DFT results

## AlN(0001), with NH2 on three in four of the top Al atoms and NH3 on the rest, recoil ejection of NH2 from the surface, kick along the outward normal to the group NH2 as a whole, which has 1 N-Al bond to the surface and whose N lies 0.57 Å below the highest atom, 1.00 nm² cell at 0 K, one trajectory after a recoil of 5.31 eV
r²SCAN molecular dynamics results
restoring force on NH2 at 6.83 fs: 2.51 eV/Å
restoring force on NH2 at 14.23 fs: 2.05 eV/Å
restoring force on NH2 at 22.91 fs: 1.49 eV/Å
restoring force on NH2 at 33.41 fs: 1.24 eV/Å
restoring force on NH2 at 45.41 fs: 0.66 eV/Å
restoring force on NH2 at 60.41 fs: 0.40 eV/Å